DFT results

crystal  symmetry  method  modulus of elasticity in shear [GPa]  modulus of elasticity in tension [GPa]  Poisson ratio  ρ [g cm⁻³]  modulus of hydrostatic compression [GPa]  universal anisotropy index A^U
lanthanum yttrium aluminum carbide (La2YAlC)  P4/mmm  r2SCAN  44.1  107  0.22  5.01  63.4  0.11